DFT results

1. Mg-Sc-Ni compound MgSc3Ni2 (No. 123): r2SCAN N(E) within ~0.2 eV of E_F 0.672 states/eV per atom
2. Zr4VCN4 (No. 107): PBEsol N(E) within ~0.2 eV of E_F 0.524 states/eV per atom, spin polarization P close to the Fermi level 13.65 %, Hill-averaged shear modulus G_H 158.8 GPa, VRH Young's modulus 393.8 GPa, elastic stiffness constant C11 448.6 GPa, elastic stiffness constant C12 196.4 GPa
3. ZrCuGeAs (P4/nmm): r2SCAN+SOC N(E) within ~0.2 eV of E_F 0.140 states/eV per atom
4. Y-Ag-Cu compound Y3AgCu2 (No. 123), (110) surface, film thickness 4.9 Å: N12 N(E) within ~0.2 eV of E_F 1.138 states/eV per atom
5. TiTa6Nb2 (P-3m1): HSEsol N(E) within ~0.2 eV of E_F 1.103 states/eV per atom
6. Ba-Cd compound Ba2Cd (No. 139), (110) surface, film thickness 17.8 Å: r2SCAN N(E) within ~0.2 eV of E_F 1.040 states/eV per atom
7. ordered Ag3In0.5Al0.5 (No. 148), (11-20) surface, film thickness 7.6 Å: HSEsol N(E) within ~0.2 eV of E_F 0.289 states/eV per atom
8. Sn4SbAs2 (No. 121): LDA N(E) within ~0.2 eV of E_F 0.366 states/eV per atom
9. Ru-Zn-Al compound Ru2ZnAl3 (No. 123): PBEsol N(E) within ~0.2 eV of E_F 0.275 states/eV per atom, Hill-averaged shear modulus G_H 95.86 GPa, VRH Young's modulus 241.9 GPa, elastic stiffness constant C11 275.5 GPa, elastic stiffness constant C12 120.0 GPa, elastic stiffness constant C13 114.0 GPa
10. zirconium titanium niobium nitride Zr2TiNbN4 (No. 99), (110) surface, film thickness 6.7 Å: r2SCAN (remark: doubtful) N(E) within ~0.2 eV of E_F 0.425 states/eV per atom
11. Ca-Hf-Zn compound CaHf4Zn5 (No. 123), (101) surface, film thickness 13.0 Å: r2SCAN+SOC N(E) within ~0.2 eV of E_F 0.658 states/eV per atom
12. Ti2TaC2N (No. 164), (10-10) surface, film thickness 10.6 Å: WC N(E) within ~0.2 eV of E_F 0.377 states/eV per atom
13. Ti-Pt compound Ti2Pt3 (No. 63), (010) surface, film thickness 7.1 Å: r2SCAN N(E) within ~0.2 eV of E_F 0.606 states/eV per atom
14. Sn-Hg-Bi compound Sn2HgBi2 (No. 127): PBEsol N(E) within ~0.2 eV of E_F 0.481 states/eV per atom
15. vanadium germanide V7Ge (No. 139), (100) surface, film thickness 4.2 Å: r2SCAN N(E) within ~0.2 eV of E_F 1.017 states/eV per atom
16. Cu-Zn-Al compound Cu2ZnAl2 (No. 59): PBEsol N(E) within ~0.2 eV of E_F 0.231 states/eV per atom, Hill-averaged shear modulus G_H 52.34 GPa, VRH Young's modulus 136.1 GPa, ν (Hill average) 0.300, speed of sound (longitudinal, polycrystalline) 5.656 km/s, S-wave velocity of the polycrystalline material 3.022 km/s
17. Zr-Pd-Sn compound ZrPdSn (No. 194): BEEF-vdW N(E) within ~0.2 eV of E_F 0.708 states/eV per atom
18. AuSnAs (P3m1): PBEsol N(E) within ~0.2 eV of E_F 0.456 states/eV per atom, average band velocity magnitude at E_F 9.695 10⁵ m/s
19. Hf-Pd compound HfPd3 (No. 166), (0001) surface, film thickness 11.5 Å: r2SCAN N(E) within ~0.2 eV of E_F 0.216 states/eV per atom
20. Hf-Pd-Ni-Al compound Hf3PdNi2Al3 (No. 189), (10-10) surface, film thickness 6.0 Å: PBEsol N(E) within ~0.2 eV of E_F 1.030 states/eV per atom
21. palladium gold tin antimonide PdAu2Sn2Sb2 (No. 12), (110) surface, film thickness 11.9 Å: HISS+SOC N(E) within ~0.2 eV of E_F 0.289 states/eV per atom
22. Zr6GeBi2 (No. 189), (10-10) surface, film thickness 13.2 Å: PBEsol N(E) within ~0.2 eV of E_F 0.858 states/eV per atom
23. rubidium sodium mercury fluoride Rb2NaHgF6 (No. 87), (100) surface, film thickness 6.1 Å: vdW-DF3-opt2 N(E) within ~0.2 eV of E_F 1.135 states/eV per atom
24. Ir-Co compound Ir3Co4 (No. 166), (11-20) surface, film thickness 6.6 Å: r2SCAN+rVV10 (remark: doubtful) N(E) within ~0.2 eV of E_F 0.904 states/eV per atom, spin polarization P close to the Fermi level -41.99 %
25. Nb3As2P (Imm2), (010) surface, 15.2 Å film: r2SCAN N(E) within ~0.2 eV of E_F 0.417 states/eV per atom
26. Y-Ru-Ni compound Y5Ru4Ni (No. 123), (110) surface, film thickness 4.8 Å: r2SCAN+rVV10 (remark: doubtful) N(E) within ~0.2 eV of E_F 0.642 states/eV per atom
27. Mg-Zn-Al compound Mg2Zn2Al (No. 127), (100) surface, film thickness 13.2 Å: PBEsol N(E) within ~0.2 eV of E_F 0.437 states/eV per atom
28. hafnium aluminum phosphide Hf4AlP (No. 124), (101) surface, film thickness 8.2 Å: r2SCAN+SOC N(E) within ~0.2 eV of E_F 0.729 states/eV per atom
29. iron aluminum silicide Fe3Al2Si (No. 194), (10-10) surface, film thickness 12.4 Å: HSE06 N(E) within ~0.2 eV of E_F 0.318 states/eV per atom, spin polarization P close to the Fermi level -18.83 %, maximum site-projected spin moment 2.930 μ_B
30. YScRhPt (P4mm), (110) surface, 9.4 Å film: EV93 (remark: doubtful) N(E) within ~0.2 eV of E_F 0.596 states/eV per atom
31. V3B2 (P4/mbm), (101) surface, 6.6 Å film: PBEsol N(E) within ~0.2 eV of E_F 0.623 states/eV per atom
32. Co3Zn2Ge2, (0001) film, about 13 Å thick (on the ordered crystal's own axes), with Ag for the outermost Zn: r2SCAN N(E) within ~0.2 eV of E_F 0.707 states/eV per atom